Calculated properties

clean NiSi(010) (Pnma setting, b the shortest axis), surface Ni atom (bonded to H and 4 Si, and to Ge of the adsorbate; 0.1 Å above the adsorbate-free surface's top heavy atom) beside reacted GeH4 (split into GeH3 (on Ni and Si) and H (on Si)), adsorption density 0.89 nm⁻² by r²SCAN ΔSCF on r²SCAN+rVV10 geometries (remark: its lab check passed, but had no case like this; the thin slab distorts; the surface is metastable, as it has a lower form; other products may be lower) => ΔBE(Ni 2p3/2) vs. the substrate peak -0.54 eV, Ni 2p3/2 CLS in the initial-state approximation, relative to the substrate peak -0.53 eV, final-state relaxation term in BE(Ni 2p3/2) − BE(substrate Ni 2p3/2) -0.01 eV